Within harmonic transition-state theory on r²SCAN+rVV10//rev-vdW-DF2, AlI3* + NiCl2* -> AlClI3* + NiCl* on Al-terminated Ni2Al3 (10-11) (remark: the same calculation in rev-vdW-DF2 missed its lab check on barriers; an adsorbate has partly split; further bonds break past the saddle) is found to have a log10 kb (s⁻¹ per site, unit coverages) at 300 °C of 5.2.

Within HSE06-D3(BJ)//r²SCAN+rVV10, the ligand transfer F* + WCl6 → Cl* + WFCl5, which hands Cl to a top Li atom (originally bonded to 5 F) on LiF surface with (100) orientation (1.18 nm² surface cell) (remark: not checked against measurements) is found to have a reactant adsorption energy before reaction (negative means binding) of -0.77 eV, a ΔEr from isolated reactants to desorbed products of -0.03 eV, a reaction energy with products still adsorbed, relative to the separated reactants of -0.87 eV and a product desorption energy of 0.84 eV.

Within all-electron r²SCAN ΔSCF on r²SCAN+rVV10 geometries, an F atom (bonded to Si; one of 4 alike) of gaseous silicon tetrafluoride (SiF4) (free molecule) is found to have a ΔBE(F 1s) vs. F bonded to H in HF(g) of 0.23 eV.

Within HSE06 on r²SCAN+rVV10 geometries, wurtzite Al0.67Sc0.33N with Mg on 4.17% of the cation sites and Hf on 4.17% of the cation sites (stress-free, one quasi-random Al28Sc16Hf2Mg2N48 cell, lowest unconstrained path found for polarization reversal in 48 formula units) is found to have a calculated band gap Eg (at the transition state) of 2.56 eV.

Within PBEsol ΔSCF on r²SCAN+rVV10 geometries, an S atom (bonded to 4 W of the surface) of reacted COS (split into CO (on W) and S (on W)) on adsorbate-free W (110) facet (adsorbed at a surface density of 0.88 × 10¹⁴ per cm²) (remark: its lab check passed, but had no case like this; other products may be lower) is found to have a binding energy of the S 2p3/2 photoemission line (zero at the Fermi level, calibrated using one measured line) of 162.05 eV.

Within PBEsol, the band of the rock of NH2 bonded to Si (4 modes per cell) at the reacting site before the step N-H* + Hf(NMe2)4 → N-Hf(NMe2)3* + HNMe2 on β-phase Si3N4 (10-10) surface with areal densities of 4.5 NH2/nm² and 4.5 NH/nm² (cell area 1.3 nm²) (remark: not checked against measurements; rough, from few k-points) is found to have an integrated IR absorption intensity per cell, summed over both in-plane polarisations of 760 km/mol.

Cu hopping between interstitial positions in Ta4N3 (space group I4/mmm) (vacancy-ordered rock-salt structure) was studied in r²SCAN (remark: not checked against measurements; the ideal crystal is unstable in this method; a lower path may be missing), where its in-plane migration barrier, (001) plane equals 4.10 eV, its upper bound on the 3D migration barrier equals 4.51 eV and its transition-state solution energy of Cu, highest saddle, vs. elemental bulk Cu equals 7.55 eV.

Within PBE0-D3(BJ)//ωB97X-D3(BJ), Mo(CH3O)Cl4 + CH3OH → Mo(CH3O)2Cl3 + HCl (gas-phase protonolysis) (remark: the same calculation in ωB97M-V missed its lab check on activation energies) is found to have an activation enthalpy ΔH‡ at 298 K for the doublet pathway from isolated reactants of -16.9 kJ/mol.

Within ωB97M-V/SMD//B3LYP-D4, the second intermediate in the aqueous cleavage of the Si-O bond of Si(OH)2-O in the ring Si(OH)2O(SiH2O)2 (a cluster model of strained SiO2) by H3PO4 with H3O⁺ (3 further explicit waters, etchant at 1 mol/L, its parts already together, associative path; at this point: adduct) is found to have a Si-O Wiberg bond order (bond to the leaving group) of 0.59, an IAO-derived charge of the silicon center of 1.89 e and a charge of the departing O atom in the intrinsic atomic orbital basis of -1.01 e.

Within HSE06+D3(BJ), an interstitial H defect in the near-interface region of an amorphous Al2O3/monolayer MoS2 stack (2.4 Å into the amorphous Al2O3 from interface 1, bonded to 1 O at charge +1, bonded to 1 H at charge -1, Fermi level at the VBM of monolayer MoS2, against H2 molecules) (remark: one site in one model; the defect moves or rebonds away from this site; not checked against measurements) is found to have an E_f (q = -1) of 3.37 eV.

α-Ga2O3 (R-3c) doped with Sb on 3.12% of the Ga sites (1.3×10²¹ cm⁻³) (neutral dopants arranged periodically, fixed undoped r2SCAN cell, without spin-orbit interaction) was studied in TASK on r²SCAN geometries (remark: not checked against measurements), where its energy of the lowest VBM-derived level in the doped crystal relative to the undoped VBM equals -0.084 eV, its spectral weight in the lowest-energy level arising from valence band edge splitting equals 9 %, its energy shift upon doping of the second-lowest component of the split valence band maximum equals 0.004 eV and its share of the valence-band-edge spectral weight in the second-lowest split level equals 83 %.

N$_2$H$_4$* → 2 NH$_2$* on Cp-precovered Ir(111) (1.9 Cp/nm²) (surface cell area 1.61 nm²) was studied in harmonic transition-state theory on RPBE//rev-vdW-DF2 (remark: the layer rearranges into a lower form than its reference; the layer has a lower arrangement that the search missed), where its log10 kb (s⁻¹ per site, unit coverages) at 300 °C equals 1.6.

N on O's site in Cu2O (space group Pn-3m) (net spin 1 μB at charge 0 and 0 μB at charge -1) was studied in HSE06 + one-dimensional multiphonon theory (remark: from an extrapolated curve; other routes probably dominate; such values missed their lab check badly, and real capture can be far faster), where its direct MPE hole capture cross section at 300 K (initial charge -1) equals 5.2e-20 cm², its direct MPE hole capture cross section at 150 K (initial charge -1) equals 2e-20 cm², its direct MPE hole capture cross section at 450 K (initial charge -1) equals 1.8e-19 cm², its hole capture coefficient Cp at 300 K by direct multiphonon capture, initial charge state -1 equals 4.4e-13 cm³/s and its activation energy of the hole capture cross section near 300 K for charge state -1 equals 0.06 eV.

A Ga atom (bonded to 4 O and 1 H; to 4 O without the defect; 1.81 Å from the defect) at an O vacancy holding one H (charge +1; as H on metal; the missing O was bonded to 3 Ga; nearest metals Ga at 1.8 Å, Ga at 1.9 Å, Ga at 2.8 Å, Ga at 3.5 Å and Ga at 3.7 Å) in non-crystalline Ga-Zn oxide of metal composition Ga:Zn = 2:1 was studied in r²SCAN (remark: such values missed their lab check; a learned potential made the glass; includes a lasting rearrangement of the glass), where its C_Q (e²qQ/h) of ⁷¹Ga equals -28.1 MHz and its quadrupolar asymmetry parameter ηQ equals 0.50.

The band of the O-H stretch of weakly hydrogen-bonded OH bonded to Si (one mode per cell) at the reacting site before the step O-HfBr3* + H2S → O-HfBr2(SH)* + HBr (earlier: HfBr4 binds at O-H and loses Br as HBr) on hydroxylated (101) face of α-cristobalite SiO2 with 4.9 OH nm⁻² present as single silanols (cell area 1.6 nm²) was studied in r²SCAN+rVV10 (remark: such values missed their lab check in r2SCAN+rVV10; rough for a hydrogen-bonded group), where its anharmonic wavenumber estimated from a Morse potential equals 3408 cm⁻¹.

Within r²SCAN+rVV10, the reaction O-H* + AsCl3 → O-AsCl2* + HCl (first ligand exchange) on hydroxylated m-HfO2(-111) with 2.3 terminal and 2.3 bridging OH per nm² (1.31 nm² supercell) (remark: not checked against measurements; the reference surface relaxed to a lower form; the surface rearranged as it relaxed) is found to have a ΔE from infinitely separated reactants to infinitely separated products of -0.67 eV, a reaction energy from separated reactants to separated products at the most favorable site found of -0.82 eV, a relative energy of the adsorbed product state before desorption (separated reactants = 0) of -1.07 eV and a desorption energy of the gas-phase product of 0.40 eV.

An O atom (bonded to 4 In; 3.11 Å from the defect) at interstitial H (charge -1; as H on metal; nearest metals In at 1.8 Å, In at 2.6 Å, In at 2.9 Å, In at 3.0 Å and In at 3.1 Å) in amorphous In-Ga-Zn oxide (In:Ga:Zn = 10:1:1) was studied in HSE06 on r²SCAN geometries (remark: such values missed their lab check; a learned potential made the glass; the structure isn't a minimum in HSE06; usually not the lowest form at this charge), where its ¹⁷O quadrupole coupling C_Q (eQV_zz/h) equals -2.35 MHz.

the reaction of HfF4 with Si2Cl6 to form Hf(SiCl3)F3 and SiCl3F in the gas phase was studied in r²SCAN-D4 on a saddle from the learned potential OrbMol-v2 (remark: not checked against measurements; DFT didn't confirm this saddle), where its singlet transition-state energy without ZPE relative to the free reactants equals 125.0 kJ/mol.

Within r²SCAN, a Ga atom (bonded to 5 O at 1.83 to 2.20 Å) in a-InGaZnO (In:Ga:Zn = 1:3:6) (quenched sample no. 5, free of defects) (remark: such values missed their lab check; a learned potential made the glass) is found to have a C_Q (e²qQ/h) of ⁷¹Ga of 27.8 MHz and a quadrupolar asymmetry parameter ηQ of 0.42.

an antipolar o-Hf0.5Zr0.5O2 (211) film (Pbca, freestanding, 5 cation layers thick) (orientation referred to a 10.0 × 5.2 × 5.1 Å cell, alternate Hf and Zr planes, in-plane dimensions relaxed with areas kept as cut, clean slab) was studied in r²SCAN+rVV10 (remark: this method missed its lab check), where its interlayer relaxation between cation layers 1 and 2 relative to the bulk (numbered from the surface with the higher vacuum level) equals 1.5 %, its interlayer relaxation between cation layers 2 and 3 relative to the bulk (numbered from the surface with the higher vacuum level) equals 1.2 %, its interlayer relaxation between cation layers 3 and 4 relative to the bulk (numbered from the surface with the higher vacuum level) equals 1.2 % and its interlayer relaxation between cation layers 4 and 5 relative to the bulk (numbered from the surface with the higher vacuum level) equals 1.5 %.

the gas-phase dissociation W(CO)4(py) → W(CO)3(py) + CO (py: pyridine) was studied in ωB97M-V//ωB97X-D3(BJ) (remark: not checked against measurements), where its D_0 equals 1.74 eV.

An Al atom (bonded to 1 O at 1.93 Å and 7 Ti at 2.74 to 3.10 Å; 3.1 Å from the defect's centre; in the electrode's outer plane) at a Ti vacancy (in the electrode's outer plane) in a stack of Ti3AlC(001)/a-HfO2/Ti3AlC(001) MIM structure was studied in r²SCAN (remark: one small model of the interface; the stack's own moments are left out), where its ground-state net Bader charge on the aluminum atom equals -0.29 e.

A free-standing 0.68 nm thick (112) film of NbAs (space group I41md) (6 atomic layers, unlike faces with the top one Nb-terminated, with 3.2 O atoms/nm² adsorbed in an ordered layer on the top face, 300 K, current along [1-10]) was studied in PBEsol on rescaled r²SCAN geometries (remark: not checked against measurements; functionals differ widely on its moments), where its G_ball/W (ΔEF = -0.2 eV) equals 1.09 G₀/nm, its G_ball/W (ΔEF = -0.1 eV) equals 1.54 G₀/nm, its G_ball/W (ΔEF = +0.1 eV) equals 2.18 G₀/nm and its G_ball/W (ΔEF = +0.2 eV) equals 2.46 G₀/nm.

Within rev-vdW-DF2, a parallel bilayer of SnS2 sliding from AbC AbC to AbC BcA stacking (sites lettered from the bottom, anions in capitals) (remark: not checked against measurements) is found to have a maximum interlayer shear stress for sliding out of AbC AbC stacking of 467 MPa.